Calculated properties

MgPbSeS (space group P1)
functional: HSE06
mean atomic volume: 26.6 Å^3/atom

Hf2TiSe3S3 (space group P1), at 6 GPa
functional: LDA
mean atomic volume: 19.1 Å^3/atom

Fe2Ni (space group C2/m)
functional: SevenNet-l3i5 (machine-learned potential)
mean atomic volume: 11.7 Å^3/atom

PtSiGe (space group Pmn2$_1$)
functional: r2SCAN
mean atomic volume: 16.8 Å^3/atom